First-principles data

Crystal & Space group & Case & Functional & Calculated minimum vertical band gap [eV] \\
\hline
Cu$_{2}$GeS$_{2}$Te & Imm2 & (100) surface, film thickness 7.8 Å & HSE06 & 1.163 \\